Simulation summary

Task: estimate the rev-vdW-DF2 result for SiI3N(CH3)2* → SiI2N(CH3)2* + I* on the Mo/Si-terminated (110) surface of tetragonal MoSi2 (remark: this method missed its lab check; only an estimate, as no saddle converged; further bonds break past the saddle).
Answer: energy barrier for the surface reaction from the adsorbed initial state 0.11 eV and Ea,app (from the gas-phase reactant) -2.77 eV

Task: estimate the optB86b-vdW on r2SCAN geometries result for Fe migration by the vacancy mechanism in ZrN (Fm-3m) (on Zr's site, paired with a vacancy of Zr) (remark: the same calculation in r2SCAN missed its lab check).
Answer: diffusion activation energy at constant vacancy concentration 2.87 eV

Q: What does r2SCAN with HSE06 band edges give for Re on Mg's site in MgZn3Se4 (P-43m) (an ordered alloy, with chemical potentials relative to the elements of 0 eV for Re and 0 eV for Mg) (remark: an unsure finite-size correction; not checked against measurements)?
A: The ΔEf(q = +3) with the Fermi energy at the VBM is 2.97 eV.

Task: estimate the PBEsol on HSE06+D3(BJ) geometries result for an S vacancy (charge 0; 1.6 Å into the monolayer MoS2 from the interface; nearest its centre are Mo at 2.4 Å, Mo at 2.4 Å and Mo at 2.4 Å) in a stack of single-layer MoS2 with an amorphous Al2O3 overlayer (remark: atoms' shifts narrowly missed their lab check; one small model of the interface).
Answer: initial-state ΔBE(Mo 3d) due to the defect (avg. of 3 atoms, 2.4 Å from defect center) -0.02 eV, defect-induced S 2p core-level binding energy shift (initial-state approximation, single atom at 3.1 Å from the defect centre, lower-valued of 2 groups there) -0.10 eV, initial-state ΔBE(S 2p) due to the defect (avg. of 6 atoms, higher ΔBE of 2 site types 3.1 Å from defect center) 0.02 eV, defect-induced initial-state ΔEB(Mo 3d) for one atom at a distance of 3.9 Å from the defect center 0.04 eV, initial-state ΔBE(Mo 3d) due to the defect (avg. of 2 atoms, 4.0 Å from defect center) 0.04 eV and initial-state ΔBE(S 2p) due to the defect (avg. of 4 atoms, 4.4 Å from defect center) 0.09 eV

Task: estimate the r2SCAN on r2SCAN+rVV10 geometries result for the reaction Zn-O + HCl → Zn-Cl + H-O of one molecule with one Zn-O bond in ZnSnO3 glass (mean from a sample of 2 typical bonds) (remark: the same calculation in r2SCAN+rVV10 missed its lab check on reaction energies; a learned potential made the glass; the search is unsure in glasses with a metal; many such bonds gave no path; at some sites the attacked bond doesn't fully break; at some sites the energy may include a settling of the glass).
Answer: ΔrE relative to the infinitely separated molecule and glass, negative if exoergic 0.92 eV

Task: estimate the HSE06 hybrid DFT result for a Ge–N defect pair (Ge_La–N_O) in A-La2O3 (ground-state structure at each charge state q) (remark: not checked against measurements).
Answer: ΔV_rel (q = +2, EF = EV) 1.0 Å3, relaxation volume in charge state +2 with the Fermi level at the conduction band minimum 2.6 Å3, ∂E^f/∂ε_biax, (001) plane, tensile ε > 0, q = +2, EF = VBM 134 meV/%, strain derivative of the defect formation energy for uniaxial stress along [100] (tensile strain positive), charge state +2, EF at the VBM, minimum over defect orientations -67 meV/% and max. dE_f/dε over orientations (uniaxial stress ∥ [100], tensile ε > 0, q = +2, EF = E_VBM) 82 meV/%

Q: What does DFT-LDA give for antipolar Pbca Hf0.5Zr0.5O2 co-doped with 3.12% Y on the cation sublattice and 1.56% F on the anion sublattice (zero external stress, random alloy modelled by one Zr16Hf15YO63F SQS) (remark: not checked against measurements)?
A: The pseudocubic lattice parameter, shortest axis is 4.978 Å, the intermediate pseudocubic lattice parameter is 5.029 Å and the max(apc, bpc, cpc) is 5.201 Å.

Task: estimate the PBEsol ΔSCF on r2SCAN+rVV10 geometries result for an S atom (in a molecule with no bond to the surface; bonded to H and C) of intact adsorbed PhSH on Ru(0001) with one fcc-bound H atom per top-layer Ru atom (adsorbate coverage of 0.99 per nm²) (remark: its lab check passed, but had no case like this; a charge-transfer final state, so the main line may lie higher).
Answer: S 2p3/2 core-level binding energy relative to EF (calibrated against one experimental peak) 163.31 eV